Calculated properties

| crystal | space group | method | result |
|---|---|---|---|
| tetragonal Ti<sub>2</sub>NbRh<sub>2</sub>Al<sub>5</sub> | P4/mbm | DFT (r2SCAN) | occupation n_3d per Ti atom 2.7; occupied Ti 3d band center relative to the Fermi level -2.07 eV; occupation n_4d per Nb atom 4.6; occupied Nb 4d band center relative to the Fermi level -2.23 eV; occupation n_4d per Rh atom 8.4; occupied Rh 4d band center relative to the Fermi level -3.64 eV |
| rhombohedral titanium disulfide | R-3m | r2SCAN+rVV10 | occupation n_3d per Ti atom 2.6; occupation n_3p per S atom 4.5; occupied S 3p band center relative to the valence band maximum -3.00 eV |
| Sr2La4P3O2 | I4/mmm | r2SCAN+rVV10 | occupation n_2p per O atom 4.8; occupied O 2p band center relative to the Fermi level -5.22 eV |
| rhombohedral N8Na4U3Zn | R-3m | DFT (r2SCAN) | occupation n_2p per N atom 3.9; occupied N 2p band center relative to the valence band maximum -2.06 eV |
| orthorhombic Sc<sub>11</sub>Ni<sub>4</sub>Al<sub>9</sub> | Cmmm | DFT (r2SCAN) | occupation n_3d per Sc atom 1.9; occupied Sc 3d band center relative to the Fermi level -1.89 eV; occupation n_3d per Ni atom 8.9; occupied Ni 3d band center relative to the Fermi level -2.30 eV; occupation n_3p per Al atom 2.5; occupied Al 3p band center relative to the Fermi level -2.51 eV |
| monoclinic Li<sub>4</sub>(OH)<sub>3</sub>Br | P2<sub>1</sub>/m | DFT (r2SCAN) | occupation n_2p per O atom 5.3; occupied O 2p band center relative to the valence band maximum -1.59 eV; occupation n_1s per H atom 0.3; occupied H 1s band center relative to the valence band maximum -4.32 eV; occupation n_4p per Br atom 5.7; occupied Br 4p band center relative to the valence band maximum -0.82 eV |
| Y7Co2Bi2 | Imm2 | DFT (r2SCAN) | occupation n_4d per Y atom 2.1; occupied Y 4d band center relative to the Fermi level -1.47 eV; occupation n_3d per Co atom 7.8; occupied Co 3d band center relative to the Fermi level -1.86 eV; occupation n_6s per Bi atom 1.6; occupied Bi 6s band center relative to the Fermi level -11.15 eV |
| tetragonal Ca<sub>5</sub>In<sub>2</sub>Sn | I4/mcm | DFT (r2SCAN) | occupation n_5p per Sn atom 4.2; occupied Sn 5p band center relative to the Fermi level -1.51 eV |